Ca2PdPt5Al4 (Cmmm) by SevenNet-0 (machine-learned potential) → energy of formation -1.02 eV/atom
MgLa3Al (Cmcm) by PBEsol → energy of formation -0.16 eV/atom
Sn2SiGe3Se12 (P1) by r2SCAN → energy of formation -0.33 eV/atom
Ga2Mn2Se5 (P-3m1) by r2SCAN (remark: not the ground state; doubtful: it includes the strain energy of another functional's geometry) → energy of formation -0.79 eV/atom